Simulation summary

With DFT (LDA), we obtain for WTi2Pt (space group P4/mmm, tetragonal) a formation enthalpy of -0.58 eV/atom.
Calculations on Cu2GaTlS4 (space group I-42m, tetragonal) with DFT-HSE06 yield a calculated lowest direct bandgap of 0.617 eV.